Calculated properties

formula & symmetry & case & functional & result \\
\hline
Fe₈Co₇Ni & P4/mmm, #123 & (001) in-plane biaxial strain of -3%, no out-of-plane cell relaxation & r2SCAN+rVV10 & average DOS within approximately ±0.4 eV of the Fermi level 0.511 states/eV per atom; spin polarization around the Fermi energy -55.78 %; highest spin magnetic moment among all atomic sites 2.978 Bohr magnetons \\
Li₂TaNbP₂Cl₂ & P6̄m2, #187 & - & r2SCAN+D3(BJ)+SOC & average DOS within approximately ±0.4 eV of the Fermi level 0.480 states/eV per atom \\
samarium(III) telluride & Pnma, #62 & - & DFT-LDA & average DOS within approximately ±0.4 eV of the Fermi level 2.855 states/eV per atom; spin polarization around the Fermi energy 88.38 %; highest spin magnetic moment among all atomic sites 5.471 Bohr magnetons \\
NbWV2O8 & P2/m & - & revPBE & average DOS within approximately ±0.4 eV of the Fermi level 0.482 states/eV per atom; spin polarization around the Fermi energy 74.36 %; highest spin magnetic moment among all atomic sites 1.666 Bohr magnetons \\